{"formula": "Rb₂InGe₄As₇(40-1) surface", "sg": "Cm", "xc": "r2SCAN", "surface energy [J/m2]": 0.34}
{"formula": "intermetallic HfMoAl(103) surface", "sg": "Imma", "xc": "r2SCAN", "surface energy [J/m2]": 2.24}
{"formula": "lithium niobium oxide Li₈Nb₂O₉", "sg": "P-1", "case": "(100) surface plane", "xc": "r2SCAN", "surface energy [J/m2]": 0.95}
{"formula": "intermetallic TaNi(111) surface", "sg": "Cmcm", "case": "no spin", "xc": "r2SCAN", "surface energy [J/m2]": 2.41}
{"formula": "Ag₃In(PO₄)₂(112) surface", "sg": "C2/m", "xc": "r2SCAN", "surface energy [J/m2]": 0.62}
{"formula": "ThC2", "sg": "I4/mmm", "case": "(310) surface", "xc": "r2SCAN+rVV10", "surface energy [J/m2]": 1.60}
{"formula": "yttrium bismuth nickel oxide Y₆Bi₁₇NiO₃₆", "sg": "P1", "case": "(1-10) surface plane", "xc": "r2SCAN", "remark": "perhaps lowered by a distortion", "surface energy [J/m2]": 0.40}
{"formula": "C₆O₂F₄(012) surface", "sg": "P2₁/c", "xc": "r2SCAN+rVV10", "surface energy [J/m2]": 0.19}
{"formula": "Ga₄SnSb₂Se(211) surface", "sg": "I-42m", "xc": "r2SCAN", "surface energy [J/m2]": 0.54}
{"formula": "magnesium cadmium zinc telluride Mg₄Cd₁₁ZnTe₁₆", "sg": "I-42m", "case": "(321) surface plane", "xc": "r2SCAN", "surface energy [J/m2]": 0.44}
{"formula": "barium zinc phosphide Ba₂ZnP₂", "sg": "Ibam", "case": "(011) surface plane", "xc": "r2SCAN+rVV10", "surface energy [J/m2]": 0.69}
{"formula": "ScB4", "sg": "P4/mbm", "case": "(001) surface", "xc": "r2SCAN+rVV10", "surface energy [J/m2]": 2.26}
{"formula": "intermetallic Ti₅Al₂(401) surface", "sg": "C2/m", "xc": "r2SCAN", "surface energy [J/m2]": 1.86}
{"formula": "ordered Ga₀.₂₅Al₀.₇₅P(100) surface", "sg": "P-43m", "xc": "r2SCAN", "surface energy [J/m2]": 1.36}
{"formula": "barium gallium arsenide BaGa₂As₂", "sg": "P2₁/c", "case": "(121) surface plane", "xc": "r2SCAN+rVV10", "surface energy [J/m2]": 0.58}
{"formula": "titanium tantalum silicide TiTaSi", "sg": "Fddd", "case": "(100) surface plane", "xc": "r2SCAN", "surface energy [J/m2]": 2.58}